{"formula": "4H-SiC", "case": "gold-for-silicon substitution, 4H polytype, hexagonal silicon site, q = -1, 2 unpaired spins, without phonon-carrier scattering, defect density 1e20 cm⁻³, orientation-averaged", "xc": "HSE06 (partly with r²SCAN force constants) + T-matrix and Boltzmann transport", "remark": "the same calculation in r2SCAN missed its lab check on dopants that give free carriers; the defect's scattering is probably a little low; leaves out scattering by the defect's spin or reorientation; from a small supercell, whose images affect the defect strongly; the force constants are rough", "lattice thermal conductivity κL at 300 K including only the force-constant perturbation of the defect [W/m-K]": 157}